Calculated properties

[rev-vdW-DF2] dissociation of adsorbed COH into adsorbed CO and H on W(110): O-H distance in the transition state (breaking bond) = 1.26 Å, magnitude of the transition state's imaginary frequency (rigid slab) = 1489 cm-1, net Bader charge on the adsorbate in the transition state = -1.03 e, zero-point correction to the forward barrier = -0.18 eV
[rev-vdW-DF2] dissociation of adsorbed CHOH into adsorbed HCO and H on Mo(321): O-H distance in the transition state (breaking bond) = 1.32 Å, magnitude of the transition state's imaginary frequency (rigid slab) = 1433 cm-1, net Bader charge on the adsorbate in the transition state = -1.07 e, zero-point correction to the forward barrier = -0.19 eV
[rev-vdW-DF2] H2O* + Cl* → HCl* + OH* on the Si-terminated (10-11) surface of hexagonal MoSi2: O-H distance in the transition state (breaking bond) = 1.33 Å, H-Cl distance in the transition state (forming bond) = 1.48 Å, magnitude of the transition state's imaginary frequency (rigid slab) = 267 cm-1, net Bader charge on the adsorbate in the transition state = -0.75 e, zero-point correction to the forward barrier = -0.12 eV
[rev-vdW-DF2] the reaction CCOH* → CCO* + H* on Ru(10-11): O-H distance in the transition state (breaking bond) = 1.35 Å, magnitude of the transition state's imaginary frequency (rigid slab) = 1516 cm-1, net Bader charge on the adsorbate in the transition state = -0.79 e, zero-point correction to the forward barrier = -0.22 eV
[rev-vdW-DF2] dissociation of adsorbed OH into adsorbed H and O on Ir(111): O-H distance in the transition state (breaking bond) = 1.43 Å, magnitude of the transition state's imaginary frequency (rigid slab) = 1202 cm-1, net Bader charge on the adsorbate in the transition state = -0.54 e, zero-point correction to the forward barrier = -0.17 eV
[rev-vdW-DF2] *CH3CH2OH + *Cl → *CH3CH2O + *HCl on Rh(111) (remark: a lower path, on which other bonds change too, may exist): O-H distance in the transition state (breaking bond) = 2.78 Å, H-Cl distance in the transition state (forming bond) = 1.32 Å, magnitude of the transition state's imaginary frequency (rigid slab) = 183 cm-1, net Bader charge on the adsorbate in the transition state = -0.40 e, zero-point correction to the forward barrier = -0.23 eV
[rev-vdW-DF2] the reaction CHOH* → HCO* + H* on Cu(111): O-H distance in the transition state (breaking bond) = 1.41 Å, magnitude of the transition state's imaginary frequency (rigid slab) = 1250 cm-1, net Bader charge on the adsorbate in the transition state = -0.22 e, zero-point correction to the forward barrier = -0.19 eV
[rev-vdW-DF2] scission of chemisorbed COOH into adsorbed CO2 and adsorbed H on CsCl-type RuSi(110) with Ru/Si termination: O-H distance in the transition state (breaking bond) = 1.43 Å, magnitude of the transition state's imaginary frequency (rigid slab) = 1278 cm-1, net Bader charge on the adsorbate in the transition state = -0.89 e, zero-point correction to the forward barrier = -0.22 eV
[rev-vdW-DF2] dissociation of adsorbed CH2C(OH)CHCO into adsorbed CH2C(O)CHCO and H on Ni(111): O-H distance in the transition state (breaking bond) = 1.38 Å, magnitude of the transition state's imaginary frequency (rigid slab) = 1181 cm-1, net Bader charge on the adsorbate in the transition state = -0.89 e, zero-point correction to the forward barrier = -0.18 eV
[rev-vdW-DF2] surface reaction CH2OH_ads → HCHO_ads + H_ads on RhAl(110), Al/Rh termination: O-H distance in the transition state (breaking bond) = 1.36 Å, magnitude of the transition state's imaginary frequency (rigid slab) = 1074 cm-1, net Bader charge on the adsorbate in the transition state = -0.69 e, zero-point correction to the forward barrier = -0.19 eV
[rev-vdW-DF2] surface reaction H2O_ads → OH_ads + H_ads on Al3Sc(111), Al/Sc termination: O-H distance in the transition state (breaking bond) = 1.38 Å, magnitude of the transition state's imaginary frequency (rigid slab) = 1237 cm-1, net Bader charge on the adsorbate in the transition state = -0.80 e, zero-point correction to the forward barrier = -0.19 eV
[rev-vdW-DF2] conversion of adsorbed H2O and adsorbed chlorine into adsorbed HCl and adsorbed OH on Al/Co-terminated CoAl(110): O-H distance in the transition state (breaking bond) = 2.65 Å, H-Cl distance in the transition state (forming bond) = 1.31 Å, magnitude of the transition state's imaginary frequency (rigid slab) = 153 cm-1, net Bader charge on the adsorbate in the transition state = -0.85 e, zero-point correction to the forward barrier = -0.11 eV
[rev-vdW-DF2] splitting of chemisorbed H2O into adsorbed OH and a hydrogen adatom on Al-terminated Al3Ta(110): O-H distance in the transition state (breaking bond) = 1.31 Å, magnitude of the transition state's imaginary frequency (rigid slab) = 1295 cm-1, net Bader charge on the adsorbate in the transition state = -0.77 e, zero-point correction to the forward barrier = -0.19 eV
[rev-vdW-DF2] the reaction COOH* → CO2* + H* on Pt(111): O-H distance in the transition state (breaking bond) = 1.54 Å, magnitude of the transition state's imaginary frequency (rigid slab) = 470 cm-1, net Bader charge on the adsorbate in the transition state = -0.06 e, zero-point correction to the forward barrier = -0.20 eV
[rev-vdW-DF2] reaction Hacac* → acac* + H* on Ni/Si-terminated NiSi(111), Hacac: acetylacetone (enol), acac: acetylacetonate: O-H distance in the transition state (breaking bond) = 1.34 Å, magnitude of the transition state's imaginary frequency (rigid slab) = 945 cm-1, net Bader charge on the adsorbate in the transition state = -1.68 e, zero-point correction to the forward barrier = -0.18 eV
[rev-vdW-DF2] H atom transfer from adsorbed H2O to the Si-terminated C54-TiSi2(111) surface, leaving OH*: O-H distance in the transition state (breaking bond) = 1.29 Å, magnitude of the transition state's imaginary frequency (rigid slab) = 1294 cm-1, net Bader charge on the adsorbate in the transition state = -0.51 e, zero-point correction to the forward barrier = -0.18 eV
[rev-vdW-DF2] H2O* + O* → 2 OH* on the Co(0001) surface: O-H distance in the transition state (breaking bond) = 1.42 Å, H-O distance in the transition state (forming bond) = 1.09 Å, magnitude of the transition state's imaginary frequency (rigid slab) = 370 cm-1, net Bader charge on the adsorbate in the transition state = -1.06 e, zero-point correction to the forward barrier = -0.10 eV
[rev-vdW-DF2] reaction OH* → H* + O* on Co/Si-terminated CoSi(100) precovered with 15.4 Si per nm², slab area 1.17 × 10⁻¹⁴ cm² per cell (remark: the barrier may be too high, as the path starts above the reactants' lowest state; the surface itself rearranges): O-H distance in the transition state (breaking bond) = 1.23 Å, magnitude of the transition state's imaginary frequency (rigid slab) = 1279 cm-1, net Bader charge on the adsorbate in the transition state = -1.25 e, zero-point correction to the forward barrier = -0.15 eV